Calculated properties

| formula | space group | system | functional | unit-cell edge length a [Å] | cell length b [Å] | lattice constant c [Å] | density [g/cm3] | mean nearest-neighbour (NN) spacing [Å] | shortest bond length from Ge to its first coordination sphere [Å] |
|---|---|---|---|---|---|---|---|---|---|
| Pd$_4$SiGe$_3$ | No. 6 | at 20 gigapascals | r²SCAN | 5.596 | 3.334 | 6.096 | 9.807 | 2.429 | 2.441 |